Calculated properties

We ran HSE on the Cd$_2$ZnS$_2$Se(100) surface (Imm2, no. 44) (thickness t = 8.1 Å) and found that its theoretical band gap is 2.8 eV.
We ran PW91 on SnO$_2$ (P3$_1$21, no. 152) and found that its theoretical band gap is 1.9 eV. Measurements on SnO2 (rutile, P42/mnm) find a band gap of 3.54 eV (298 K, direct).